Computed values

Crystal; System; Method; Remark; Result
ZrO2(-111) (monoclinic, clean surface); "F atom (bonded to C; F-C 1.36 Å) of intact adsorbed hexafluorobutadiene, at a coverage of 0.75/nm²"; r2SCAN ΔSCF on r2SCAN+rVV10 geometries; "not checked against measurements; at best metastable, as a reacted form is lower"; "shift in fluorine 1s binding energy from that of fluorine bonded to carbon at a distance of 1.31 Å in C4F6 vapour -3.00 eV; initial-state part of the F 1s shift (relative to F bonded to C in gaseous C4F6, 1.31 Å from its heavy neighbour) -1.63 eV; final-state (screening) part of the F 1s shift (relative to F bonded to C in gaseous C4F6, 1.31 Å from its heavy neighbour) -1.37 eV"
a-HfO2 with F coverage of 6.7 nm⁻²; F atom (bonded to Si) of intact adsorbed SiF4, at a coverage of 0.84/nm²; r2SCAN ΔSCF on r2SCAN+rVV10 geometries; "not checked against measurements; one small patch, and a learned potential made the glass; the surface is metastable, as it has a lower form; a bond of the surface opens"; "F 1s XPS chemical shift referenced to the F atom bonded to Si in the free SiF4 molecule -2.49 eV; F 1s BE shift, initial-state part (reference: F bonded to Si in gas-phase SiF4) -1.08 eV; screening contribution to the F 1s binding energy shift with respect to F bound to Si in gaseous SiF4 -1.41 eV"